{"compound": "B4 Ti1", "space_group": "Immm, no. 71", "method": "TM", "density of states within about 0.2 eV of the Fermi level [states/eV per atom]": 0.275}
{"compound": "C3 Si1 Ta1 V1", "space_group": "P3m1, no. 156", "system": "+1% uniaxial strain along [1-100]", "method": "optB88-vdW", "density of states within about 0.2 eV of the Fermi level [states/eV per atom]": 0.470}
{"compound": "rock salt SnAs", "space_group": "Fm-3m, no. 225", "method": "hybrid DFT (HSE06)", "density of states within about 0.2 eV of the Fermi level [states/eV per atom]": 0.296, "mean Fermi velocity [10⁵ m/s]": 15.82}
{"compound": "CrB-type NbB", "system": "+0.75% biaxial strain in the (001) plane", "method": "DFT (r2SCAN)", "density of states within about 0.2 eV of the Fermi level [states/eV per atom]": 0.237, "mean Fermi velocity [10⁵ m/s]": 6.008, "energy relative to the unstrained cell [meV/atom]": 2.237, "mean in-plane stress, positive in tension [GPa]": 4.198}
{"compound": "Hf4 Mn1", "space_group": "I4/m, no. 87", "system": "on the lattice of Ta4Mn", "method": "HISS", "density of states within about 0.2 eV of the Fermi level [states/eV per atom]": 0.618}
{"compound": "HfWSiGe", "space_group": "P21/m", "system": "on the lattice of HfTiSiGe", "method": "optB88-vdW", "density of states within about 0.2 eV of the Fermi level [states/eV per atom]": 0.503}
{"compound": "NpS", "space_group": "Fm-3m", "method": "PBEsol+SOC", "density of states within about 0.2 eV of the Fermi level [states/eV per atom]": 2.650, "largest spin moment on one atom [μB]": 2.877, "largest orbital moment on one atom, in size [μB]": 2.792, "observed": "ordered moment 0.9 μB (NaCl type, for Np)"}
{"compound": "La3 N3 P2 Pt2", "space_group": "I4/mmm, no. 139", "method": "DFT (r2SCAN)", "density of states within about 0.2 eV of the Fermi level [states/eV per atom]": 0.299}
{"compound": "Co1 Hf3 O1", "space_group": "Cmcm, no. 63", "method": "r²SCAN+rVV10", "density of states within about 0.2 eV of the Fermi level [states/eV per atom]": 0.455}
{"compound": "Al1 Hf1 N1", "space_group": "P4/nmm, no. 129", "method": "DFT (LDA)", "density of states within about 0.2 eV of the Fermi level [states/eV per atom]": 0.301}
{"compound": "Ag1 La1 N1 Zr1", "space_group": "Cmcm, no. 63", "method": "r²SCAN-L", "density of states within about 0.2 eV of the Fermi level [states/eV per atom]": 0.584}
{"compound": "Ru2 Ta1", "space_group": "P6_422, no. 181", "method": "DFT (r2SCAN)", "density of states within about 0.2 eV of the Fermi level [states/eV per atom]": 1.161}
{"compound": "Ga1 In1 Nb2 Pd4", "space_group": "Pmmm, no. 47", "system": "+6.75% shear strain between [001] and [100]", "method": "GAM", "density of states within about 0.2 eV of the Fermi level [states/eV per atom]": 0.733, "energy relative to the unstrained cell [meV/atom]": 26.93, "shear stress [GPa]": 7.645}
{"compound": "B2 Mn2 Sn1", "space_group": "Cmmm, no. 65", "method": "DFT-PBEsol", "density of states within about 0.2 eV of the Fermi level [states/eV per atom]": 0.718, "spin polarisation near the Fermi level [%]": -0.15, "largest spin moment on one atom [μB]": 0.386}
{"compound": "Nb5 Ta3", "space_group": "R32, no. 155", "method": "DFT (r2SCAN)", "density of states within about 0.2 eV of the Fermi level [states/eV per atom]": 1.120}
{"compound": "Au3 Er1 Li2", "space_group": "P4/mmm, no. 123", "method": "DFT (r2SCAN)", "remark": "not the ground state; doubtful", "density of states within about 0.2 eV of the Fermi level [states/eV per atom]": 1.015}
{"compound": "TiNb", "space_group": "Pmm2", "method": "DFT (r2SCAN)", "density of states within about 0.2 eV of the Fermi level [states/eV per atom]": 1.714}
{"compound": "TaNbC2", "space_group": "P-6m2", "system": "at 10 GPa", "method": "SCAN", "density of states within about 0.2 eV of the Fermi level [states/eV per atom]": 0.344, "mean Fermi velocity [10⁵ m/s]": 4.890}
{"compound": "C1 Hf4 Mg2 N1", "space_group": "P-3m1, no. 164", "method": "r²SCAN-L", "density of states within about 0.2 eV of the Fermi level [states/eV per atom]": 0.490}
{"compound": "Mn1 Rh1", "space_group": "Pm-3m, no. 221", "method": "DFT (r2SCAN)", "density of states within about 0.2 eV of the Fermi level [states/eV per atom]": 0.849, "mean Fermi velocity [10⁵ m/s]": 3.979, "spin polarisation near the Fermi level [%]": 66.77, "shear modulus (Hill average) [GPa]": 89.00, "Young's modulus (Hill average) [GPa]": 229.6, "elastic constant C12 [GPa]": 135.2}
{"compound": "L12 Ni3Fe", "method": "DFT (r2SCAN)", "density of states within about 0.2 eV of the Fermi level [states/eV per atom]": 0.589, "mean Fermi velocity [10⁵ m/s]": 3.892, "spin polarisation near the Fermi level [%]": -55.35, "shear modulus (Hill average) [GPa]": 108.1, "Young's modulus (Hill average) [GPa]": 277.1, "elastic constant C11 [GPa]": 301.6, "observed": "C11 246 GPa (298 K)"}
{"compound": "PdPtB", "space_group": "P2/m", "method": "BLYP", "density of states within about 0.2 eV of the Fermi level [states/eV per atom]": 0.260}
{"compound": "Fe1 Ir3 Ta4", "space_group": "I4/mmm, no. 139", "method": "DFT-PBEsol", "density of states within about 0.2 eV of the Fermi level [states/eV per atom]": 0.879, "shear modulus (Hill average) [GPa]": 90.43, "Young's modulus (Hill average) [GPa]": 245.3, "elastic constant C11 [GPa]": 343.9, "elastic constant C12 [GPa]": 259.2, "elastic constant C13 [GPa]": 228.5}
{"compound": "Pt5PbP", "space_group": "P4/mmm", "method": "HSEsol+SOC", "density of states within about 0.2 eV of the Fermi level [states/eV per atom]": 0.292}